Simulation summary

Calculations on MgCuP (space group Pnma) with r²SCAN yield a volume of 14.7 Å³ per atom.